HSE06 predicts that Ra2CeO4 in I4/mmm has a computed E_g (direct) of 4.29 eV and a computed SOC-corrected band gap of 3.86 eV.